{"formula": "reaction Ti(N(CH3)2)2(NH2)Cl* → Ti(N(CH3)2)2(HCl)(NH)* on N/Ti-terminated TiN(100)", "xc": "harmonic transition-state theory on optB88-vdW//rev-vdW-DF2", "remark": "the same calculation in rev-vdW-DF2 missed its lab check on barriers", "log10(k_f/s⁻¹) at 200 °C": -10.0, "log10(k_f/s⁻¹) at 300 °C": -5.5, "log10(k_f/s⁻¹) at 400 °C": -2.3, "base-10 logarithm of the reverse reaction rate constant in s⁻¹ at 300 °C": 12.9}
{"formula": "the reaction MoO(OH)I2* + H* → MoOI2* + H2O* on Mo(111)", "xc": "harmonic transition-state theory on optB88-vdW//rev-vdW-DF2", "remark": "the same calculation in rev-vdW-DF2 missed its lab check on barriers; the barrier may be far too high, as the path may not begin at the reactant's lowest pose; probably too high; only an estimate, as no saddle converged", "base-10 logarithm of the per-site forward rate constant in s⁻¹ at 200 °C and unit coverages": -12.5, "base-10 logarithm of the per-site forward rate constant in s⁻¹ at 300 °C and unit coverages": -7.8, "base-10 logarithm of the per-site forward rate constant in s⁻¹ at 400 °C and unit coverages": -4.6}
{"formula": "H-transfer step from adsorbed BHCl to the Ir(111) surface, BHCl* → BCl* + H*", "xc": "harmonic transition-state theory on rev-vdW-DF2", "remark": "this method missed its lab check on barriers; the saddle is mainly another motion than the bond's breaking", "log10(k_f/s⁻¹) at 200 °C": 11.8, "log10(k_f/s⁻¹) at 300 °C": 12.0, "log10(k_f/s⁻¹) at 400 °C": 12.2, "log10 of the reverse rate constant in s⁻¹ at 300 °C, per site at unit coverages": 2.6}
{"formula": "CNH* dissociation to CN* and H* on Mo/Si-terminated t-MoSi2(110)", "xc": "harmonic transition-state theory on optB88-vdW//rev-vdW-DF2", "remark": "the same calculation in rev-vdW-DF2 missed its lab check on barriers", "log10(k_f/s⁻¹) at 200 °C": 2.6, "log10(k_f/s⁻¹) at 300 °C": 4.5, "log10(k_f/s⁻¹) at 400 °C": 5.9, "log10 of the reverse rate constant in s⁻¹ at 300 °C, per site at unit coverages": 5.5}